Computed values

fluorinated monoclinic HfO2(-111), with 18.3 F per nm², surface Hf atom (bonded to 4 F and 4 O; 2.2 Å below the adsorbate-free surface's top heavy atom) beside intact adsorbed WF6, coverage 0.76 per nm² by PBEsol ΔSCF on r²SCAN+rVV10 geometries (remark: its lab check passed, but had no case like this; the surface is metastable, as it has a lower form; a bond of the surface opens; less sure for a transition metal in a compound) → ΔE$_{B}$(Hf 4f7/2) relative to the substrate line 0.97 eV
Cr at the coincidence boundary between Ru (0001) and 3C-SiC (111) terminated by Si, solute on an Ru site, 1.2 Å from the interface, 0.76 nm²/solute, 4:3 matched surface cells, rotated 30°, SiC strained by 1.4%/1.4% by r²SCAN (remark: not checked against measurements; an idealized interface, with no sites tried inside the SiC) → E$_{seg}$ relative to a substitutional site in bulk Ru (negative if bound) 0.11 eV
cubic Sc2O3 (Ia-3), interstitial H, net spin 1 μB at charge 0 and 0 μB at charge -1 by HSE06 (remark: one charge is never the lowest (negative U)) → acceptor ionization energy (0/1−) 2.19 eV, (0/1−) charge transition level below the CBM 3.52 eV
NW$_{2}$ (I4$_{1}$/amd), self-supporting film (orientation (100), thickness 0.21 nm), 1 atom thick, at 300 K, current in the [010] direction by PBEsol on rescaled r²SCAN geometries (remark: not checked against measurements) → ballistic-limit G/W (chemical potential shift Δμ = -0.2 eV) 2.39 G₀/nm, ballistic-limit G/W (chemical potential shift Δμ = -0.1 eV) 2.19 G₀/nm, ballistic-limit G/W (chemical potential shift Δμ = +0.1 eV) 2.54 G₀/nm, ballistic-limit G/W (chemical potential shift Δμ = +0.2 eV) 2.01 G₀/nm
the aqueous cleavage of the Si-O bond of Si(OH)3-OSi(OH)3 (a cluster model of SiO2) by H3PO4, 3 further explicit waters, etchant at 1 mol/L, a second alternative to the lowest path found, associative path by r²SCAN-D4/SMD//B3LYP-D4 (remark: this method missed its lab check) → Gibbs energy of activation at 25 °C taken as the largest increase from the reactants or any preceding minimum 74.0 kJ mol⁻¹
hydroxylated α-Al$_{2}$O$_{3}$(0001) with a bridging OH density of 15.3 nm⁻², band of the antisymmetric Ru-C stretch of C bonded to O and Ru (mixed with the skeletal bend at Ru bonded to six C and O; one mode per cell) at the reacting site after the step Ru(chd)(CO)3 → Ru(chd)(CO)2* + CO (chd = 1,3-cyclohexadiene), supercell cross-section 1.4 nm² by PBEsol (remark: not checked against measurements; the product may have lower forms) → I$_{IR}$ per cell (E ⊥ surface) 11 km/mol
bare Ta(110) surface, Cl atom (in Cl3W; bonded to W, and to 3 Ta of the surface; one of 3 alike) of the adsorbed product of the step WCl4* → WCl3* + Cl* (earlier: WCl5 dissociates at its bond to Cl), adsorbate coverage of 0.81 per nm² by r²SCAN+rVV10 (remark: the product may have lower forms) → bond length d(Cl-W) 2.54 Å, shortest Cl–Ta bond length to the surface 2.61 Å, d$_{max}$(Cl–Ta) to the surface 2.83 Å, height h above the top non-H atom of the adsorbate-free slab 2.0 Å
H at a regular Si–Si bond near the interface of SiO$_{2}$ on Si$_{0.75}$Ge$_{0.25}$(001) held at the Si lattice constant by strain, 1.5 Å from interface 1 on the Si$_{0.75}$Ge$_{0.25}$ side by HSE06 (remark: one site in one model; shallow levels aren't counted; the passivant doesn't stay bonded at the defect; the defect moves or rebonds away from this site) → stable charge state at the VBM of Si$_{0.75}$Ge$_{0.25}$ 1 e, equilibrium charge state with E$_{F}$ at the conduction band edge of Si$_{0.75}$Ge$_{0.25}$ -1 e
amorphous In-Ga-Zn oxide (In:Ga:Zn = 2:1:3), In atom (bonded to 5 O at 2.05 to 2.21 Å), defect-free, quenched sample 7 by r²SCAN with semicore states (remark: such values missed their lab check, which had only other elements; a learned potential made the glass) → C_Q (e²qQ/h) of ¹¹⁵In 114 MHz
amorphous In-Ga-Zn oxide (In:Ga:Zn = 4:1:1), O atom (bonded to 2 In and 2 Zn; 3.68 Å from the defect) at an O vacancy with one H 3.6 Å away (charge -1; as H on metal; the missing O was bonded to 2 In, 1 Ga and 1 Zn; the metals nearest to the vacant site are Zn at 1.8 Å, In at 1.8 Å, Zn at 2.5 Å, In at 2.7 Å and In at 3.5 Å) by HSE06 on r²SCAN geometries (remark: such values missed their lab check; a learned potential made the glass; it may ionize in a larger cell; metals trap two of the electrons, and in HSE06 such forms are almost never as stable as charge +1) → ¹⁷O C_Q 2.01 MHz
scission of the Si-N bond of Si(OH)3-NHSi(OH)3 (a Si3N4 model cluster) by H2PO4⁻ in aqueous solution, associative pathway, 3 additional explicit waters, etchant concentration 1 mol/L by ωB97M-V/SMD//B3LYP-D4 (remark: this method missed its lab check) → G(reactant complex) − G(separated reactants) at 25 °C -11.6 kJ mol⁻¹, first transition-state free energy referenced to the reactants at infinite separation (silicon–oxygen bond formation, 25 °C) 47.9 kJ mol⁻¹, free energy of the adduct intermediate relative to the isolated reactants at 25 °C -0.8 kJ mol⁻¹, G(TS2) − G(separated reactants) for the Si–N bond-breaking step at 25 °C 4.9 kJ mol⁻¹, ΔG(separated reactants → product complex) at 25 °C -42.2 kJ mol⁻¹
Cl-covered Co(0001) at a coverage of 19.0 Cl atoms/nm², starting from the clean surface, reaction 1/2 Cl2(g) → Cl(surface), 0.63 nm^2 surface supercell by r²SCAN+rVV10 (remark: this method missed its lab check; a lower structure may exist; a rebuilt layer, which a real surface needn't reach) → mean ΔE$_{rxn}$ from zero up to this coverage -1.78 eV, mean energy change of the reaction on going from 14.3 nm⁻² to this coverage -1.50 eV
low-cristobalite SiO$_{2}$ (101) facet carrying trimethylsilyloxy groups at 2.4/nm² and OH at 2.4/nm², Hf atom (in a molecule with no bond to the surface; bonded to 4 N) of intact adsorbed Hf(NEt2)4, adsorbate coverage of 0.61 per nm² by HSE06 ΔSCF on r²SCAN+rVV10 geometries (remark: not checked against measurements; one of several forms of this termination; less sure for a transition metal in a compound) → core-level Hf 4f7/2 binding-energy shift (relative to Hf bonded to 4 N in gaseous Hf(NEt2)4) -0.61 eV
GaN(10-10), with one NH2 on each top Ga and one H on each top N, band of the antisymmetric Hf-Cl stretch of Cl bonded to Hf (mixed with the skeletal bend at Ga bonded to four N; one mode per cell) at the reacting site after the step N-H* + HfCl4 → N-HfCl3* + HCl, 1.0 nm² cell by rev-vdW-DF2 (remark: not checked against measurements; the product may have lower forms; less sure, as it couples to atoms that were held) → I$_{IR}$ per cell (E ⊥ surface) 0.1 km/mol
NW (Pm$\bar{3}$m), one extra Ag atom, in a W site, the original W pushed off it by r²SCAN → net Bader charge of silver 0.39 e, local magnetic moment on Ag 0 μB, Ω$_{rel}$ 12.1 Å3, closest Ag-N contact 2.15 Å
wurtzite BeO, substitutional potassium impurity at the beryllium site (K$_\text{Be}$) by r²SCAN → d$_{NN}$(K–O) at q = 0 2.07 Å, off-centre displacement of the K atom at charge 0 0.19 Å
W thermal ALD on W(110) with WOCl4 as the precursor and (CH3)2NNH2 as the co-reactant, doses: 10 Pa for 2 s then 100 Pa for 10 s, with 5 s purges by a mean-field microkinetic model on RPBE//rev-vdW-DF2 (worse than guessing on published processes) (remark: this model missed its lab check; etching; that may be false, as this functional puts deposition too far uphill; etching may be this functional's error) → net number of W atoms deposited per unit area per cycle at 400 °C -0.47 atoms/nm²
Ru(acac)2(CO)2 adsorbed on Al-terminated RuAl(100) precovered with 14.9 Al per nm², 1.61 nm² cell, acac: acetylacetonate by r²SCAN+rVV10//rev-vdW-DF2 (remark: the same calculation in rev-vdW-DF2 missed its lab check on clean surfaces; the program warned about an electronic state; an adsorbed state may be short-lived; the layer is metastable) → chemisorption or physisorption energy (negative if bound) -1.66 eV
amorphous oxide with a metal composition of In:Ga:Zn = 3:1:2, O atom (neighbours Ga at 1.83 Å (which has 4 O), Ga at 1.96 Å (4 O), In at 2.16 Å (4 O); 2.37 Å from the defect) at interstitial H (charge -1; as H on metal; nearest metals Ga at 1.7 Å, In at 1.9 Å, In at 2.3 Å, Zn at 3.2 Å and Ga at 3.5 Å) by r²SCAN ΔSCF (remark: not checked against measurements; a learned potential made the glass; usually not the lowest form at this charge; without the cell's charged background, about 0.2 eV higher per unit of positive charge) → O 1s core-level shift (CLS) from the mean O binding energy in the pristine film 0.31 eV
interstitial H near the interface of pseudomorphic Al0.5Ga0.5N on GaN(0001), 5.1 Å into the GaN from interface 2, the N face, (000-1), of GaN against Al0.5Ga0.5N, bonded to 1 N at charge +1, bonded to 3 Ga at charge -1 by TASK (remark: one site in one model; its depth differs with its charge; the same calculation in HSE06 missed its lab check) → +1/-1 CTL relative to the GaN VBM 2.47 eV
A-La$_{2}$O$_{3}$, substitutional cobalt impurity at the lanthanum site (Co$_\text{La}$), charge -2, spin 1, about C1 symmetry, nucleus: La with 7 O at 2.36 to 2.74 Å and 1 Co at 3.08 Å, 3.08 Å from the atom with the most spin by HSE06 (remark: hardly checked against measurements for such a metal; the isotropic part lacks core polarization) → smallest-magnitude principal value of the ¹³⁹La hyperfine tensor -3.40 MHz, intermediate-magnitude principal value of the ¹³⁹La hyperfine tensor -3.83 MHz, principal ¹³⁹La hyperfine coupling of largest magnitude -5.28 MHz
N diffusion along the Σ9 (221)[1-10] symmetric tilt grain boundary in fcc Rh by r²SCAN (remark: this method missed its lab check) → energy of N in the substitutional position above its ground-state configuration there 1.10 eV, energy of interstitial N above the most favourable N configuration there 0.00 eV
MoSi2 (I4/mmm), free-standing 2.94 nm thick (110) film, 13 atomic layers, with 5.6 F atoms/nm² adsorbed in an ordered layer on the top face by PBEsol on rescaled r²SCAN geometries (remark: not checked against measurements) → adsorption energy per F atom relative to ½ F$_{2}$ (negative = bound, no ZPE) -3.61 eV
a-InGaO (In:Ga = 1:2), H that isn't a hydroxyl's at an O vacancy holding one H (charge 0; with one electron trapped on metals) by HSE06 on r²SCAN geometries (remark: not checked against measurements; a learned potential made the glass; such forms are almost never the stable ones; some sites may ionize in a larger cell; some sites have a separate and much higher structure than the next lower charge's) → ¹H isotropic hyperfine coupling a$_{iso}$ averaged over 22 sites 45 MHz, ¹H isotropic hyperfine coupling a$_{iso}$ (lowest of 22 sites) 3.0 MHz, ¹H Fermi contact hyperfine coupling (highest of 22 sites) 162 MHz, standard deviation (1σ) of the ¹H isotropic hyperfine coupling constant over 22 sites 50 MHz, A$_{iso}$, ¹H (mean, 7 sites bonded to 2 Ga) 16 MHz, A$_{iso}$, ¹H (mean, 3 sites bonded to 2 In) 75 MHz
amorphous-phase Y$_{2}$O$_{3}$, reaction Y-O + NH3 → Y-NH2 + H-O of one molecule with one Y-O bond, one typical site: 2.21 Å bond, attacked Y with 6 O neighbors, leaving O with 4 Y neighbors, angles to the bond 94°, 106° and 132° by transition-state theory on r²SCAN+rVV10 (remark: not checked against measurements; a learned potential made the glass; other bonds change too; may be several orders of magnitude too high; the search is unsure in glasses with a metal; the highest of 2 saddles; includes the molecule's move from another atom, where it may react more easily; the attacked bond doesn't fully break; no tunnelling or back reaction) → decadic logarithm of the rate coefficient in s⁻¹ for a molecule in the site neighbouring the bond at 25 °C -5.4
bare Pt(111) surface, surface Pt atom (bonded to 9 Pt, and to C and W of the adsorbate; 0.1 Å above the adsorbate-free surface's top heavy atom) beside the adsorbed product of the step W(CO)6 → W(CO)5* + CO*, adsorbate coverage of 0.94 per nm² by r²SCAN+rVV10 (remark: the program warned about the relaxation's electronic state; the product may have lower forms) → smallest bond length d(Pt–Pt) 2.68 Å, largest bond length d(Pt–Pt) 3.13 Å, r(Pt_surf–C_ads) 2.20 Å, r(Pt_surf–W_ads) 2.64 Å
β-N$_{4}$Si$_{3}$ (P6$_{3}$/m), aluminum–silicon complex (Al$_\text{Si}$–Si$_\text{N}$), nitrogen site having 3 silicon neighbours, mean distance 1.73 Å, excess of spin-up over spin-down worth 1 μB at charge +3 and 0 μB at charge +2, charge +2 relaxed to a metastable form by HISS (remark: one charge is never the lowest (negative U); such values missed their lab check) → reorganisation energy λ for q = +3, starting at the q = +2 equilibrium geometry 1.25 eV, HR factor, q = +3, starting at the q = +2 geometry 21, effective harmonic phonon energy of the q = +3 potential energy curve in the +3/+2 configuration coordinate diagram 54 meV, reorganisation energy λ for q = +2, starting at the q = +3 equilibrium geometry 1.38 eV, HR factor, q = +2, starting at the q = +3 geometry 26, effective harmonic phonon energy of the q = +2 potential energy curve in the +3/+2 configuration coordinate diagram 47 meV
Y–O bond cleavage in YF$_{2}$(H$_{2}$O)-OY(OH)$_{2}$(H$_{2}$O) (a cluster model of Y$_{2}$O$_{3}$) by HCl in aqueous solution, 3 extra explicit H2O, [preassociated etchant] = 1 M, via initial coordination of the entering group to the metal by ωB97M-V/C-PCM//B3LYP-D4 (remark: this method missed its lab check; the metal has fewer neighbors than in many solids, so may react far more easily than its film; the metal may hold too few waters; ωB97M-V's barriers on metals are below measured ones; forms with a further bridge, which can be much lower, were left out) → Gibbs energy of activation at 25 °C taken as the largest increase from the reactants or any preceding minimum 56.1 kJ mol⁻¹, decadic logarithm of the Eyring–Polanyi rate per bond in s⁻¹ at 25 °C with the pre-formed etchant complex at 1 mol dm⁻³ 3.0
bare bixbyite In2O3(111), etch step Cl2(g) → Cl (on 1 In and 1 O) + Cl (on 2 In), with the surface's In-O parted (Cl2 breaking its Cl-Cl bond), 1.78 nm² cell by transition-state theory on RPBE//r²SCAN+rVV10 (remark: not checked against measurements; a barrierless path may exist; a lower path may exist) → log10 of the elementary-step rate per free surface site in s⁻¹ from the gas at p = 1 Torr and T = 250 °C -1.6, log10 of the elementary-step rate per free surface site in s⁻¹ from the gas at p = 1 Torr and T = 600 °C -0.1
monoclinic Ga$_{2}$O$_{3}$, substitutional sulfur impurity at the oxygen site (S$_\text{O}$), 3-coordinate O site, mean O–Ga bond length 1.91 Å, spin-only moments 0 μB (charge +2) and 1 μB (charge +1) by HSE06 (remark: one charge is never the lowest (negative U)) → offset ΔQ of the potential energy curve minima for charge states +2 and +1 4.49 amu^½ Å, largest atomic displacement between the +2 and +1 charge states 0.69 Å
BH$_{3}$* → BH$_{2}$* + H* on Ir(211) already carrying 14.6 × 10¹⁴ F adatoms/cm², cell cross-section 1.09 nm^2 by RPBE//rev-vdW-DF2 (remark: the layer rearranges into a higher form than its reference, and a lower one may exist; the layer has a lower arrangement that the search missed; the barrier may be far too high, as the path may not begin at the reactant's lowest pose; the saddle has no imaginary mode on a rigid slab; the saddle is mainly another motion than the bond's breaking) → activation energy from the adsorbed reactant 0.25 eV
an O vacancy near the interface of SiO2 on the polar faces of 4H-SiC, 3.1 Å into the amorphous SiO2 from interface 1, the Si face, (0001), of 4H-SiC against SiO2, total charge 0, reaction: Si-Si + NH3 → Si-NH2 + H-Si by r²SCAN (remark: one path at one site in one model; the bonds that change differ from those named; an end point may not be fully relaxed; the reactants have a lower arrangement; not checked against measurements) → energy of the initial state with respect to the neutral site plus free NH$_{3}$ 0.66 eV